{"formula": "clean MgO(100)", "case": "C atom (bonded to 2 C and N) of intact adsorbed aniline, surface coverage 0.71 nm⁻²", "xc": "r2SCAN ΔSCF on r2SCAN+rVV10 geometries", "C 1s XPS binding energy referred to the vacuum level of the surface before adsorption and calibrated to a single measured peak [eV]": 291.02}
{"formula": "an adlayer of Cp on Si-terminated hexagonal MoSi2(10-11)", "case": "1.07 nm² cell", "xc": "rev-vdW-DF2", "remark": "the surface itself rearranges", "work function at a coverage of 4.7 per nm² [eV]": 3.80, "q_Bader per adsorbate (average, 4.7 nm⁻²) [e]": -1.25}
{"formula": "Si", "case": "N on a lattice site, charge state -1, N relaxed off-center", "xc": "PBEsol", "remark": "from a small supercell, whose images affect the defect strongly; sensitive to a small gap between the defect's levels", "longitudinal force constant between N and each of the 3 nearest Si atoms neighboring it or its starting site [eV/Å²]": 8.7, "stretching constant k(N–Si) for the 4th nearest Si among atoms neighboring N or its starting site [eV/Å²]": 2.0}
{"formula": "regular O atom near the a-SiO2/a-InGaZnO4 interface (model 2)", "case": "6.4 Å into the amorphous InGaZnO4 from interface 2, total charge +1, reaction: O-H → H on another O, sought towards the channel's middle", "xc": "HISS", "remark": "one path at one site in one model; may include a change elsewhere in the stack; the products have a lower arrangement; not checked against measurements", "activation energy of the reverse reaction [eV]": 0.68, "EFS − EIS [eV]": -0.47}
{"formula": "CH3C adsorbed on an aluminum-terminated γ-TiAl(110) slab", "xc": "optB88-vdW//rev-vdW-DF2", "remark": "the same calculation in rev-vdW-DF2 missed its lab check", "formation energy ΔEf with respect to gaseous CH4 and H2 [eV]": 1.43}
{"formula": "a-InZnO (In:Zn = 1:3)", "case": "Zn atom (bonded to 4 O; 3.95 Å from the defect) at an O vacancy (charge +2; the missing O was bonded to 2 In and 2 Zn; nearest metals In at 2.2 Å, Zn at 2.5 Å, Zn at 2.5 Å, In at 2.7 Å and In at 3.2 Å)", "xc": "r2SCAN", "remark": "not checked against measurements; a learned potential made the glass; without the cell's charged background, about 0.2 eV higher per unit of positive charge; with the core hole its sign may differ", "initial-state ΔBE(Zn 1s) vs. the Zn mean in the defect-free film [eV]": 0.08, "initial-state Zn 1s core-level shift (CLS) from the same atom's binding energy in the pristine structure [eV]": 0.11}
{"formula": "NbBr2 + O⁻ channel of DEA to gaseous NbOBr2", "xc": "PBE0-D3(BJ)//ωB97X-D3(BJ)", "remark": "not checked against measurements", "minimum energy thermochemically required for the reaction at 0 K [eV]": 5.76}
{"formula": "[NbOF(OH)4]²⁻(aq)", "case": "geometry: octahedral, multiplicity: 1", "xc": "B3LYP-D4/C-PCM with no outer waters", "r(O–H) for the most positive H [Å]": 0.968, "ZPE correction [kJ/mol]": 143.1, "number of atoms coordinated to Nb": 6}
{"formula": "alpha-quartz SiO2", "case": "Zr incorporated on the Si sublattice, charge -1, spin 1/2, about C2 symmetry, nucleus: O with 2 Si at 1.61 to 1.62 Å, 3.52 Å from the atom with the most spin, mean of 2 alike", "xc": "HSE06", "remark": "a lower, rearranged state exists", "p contribution to the site's PAW-sphere spin magnetisation [electrons]": 0.002}
{"formula": "orthorhombic nickel silicide (NiSi)", "sg": "Pnma, orthorhombic", "case": "vacancy-assisted W migration, substitutional on the Ni site, paired with a Ni vacancy, b < a < c setting", "xc": "r2SCAN", "remark": "this method missed its lab check", "activation energy of diffusion at a fixed vacancy concentration [eV]": 2.11}
{"formula": "cubic B1 N1", "sg": "F-43m, cubic", "case": "H interstitial, in the q = -1 charge state", "xc": "PBEsol (partly with r2SCAN force constants) + T-matrix", "remark": "not checked against measurements; the defect's scattering is probably a little low; a weak resonance can come from the cell's size", "frequency of resonant phonon scattering [THz]": 8.2}
{"formula": "CH3C(O)2CHC(CH)O on Mo(110)", "xc": "rev-vdW-DF2", "remark": "this method missed its lab check", "formation energy taking CH4(g), H2O(g) and H2(g) as reference states [eV]": 2.36}